| Formula | Symmetry | Method | Result |
|---|---|---|---|
| GaRh4Sr2As3 | P-4m2 | r2SCAN | mean Bader basin volume (Sr) 17.1 Å³; mean Bader basin volume (Rh) 19.8 Å³; mean Bader basin volume (Ga) 14.7 Å³; mean Bader basin volume (As) 19.1 Å³ |
| BeCa2Ge2O7 | P-42_1m | r2SCAN | mean Bader basin volume (Ca) 12.2 Å³; mean Bader basin volume (Be) 1.4 Å³; mean Bader basin volume (Ge) 7.9 Å³; mean Bader basin volume (O) 15.1 Å³ |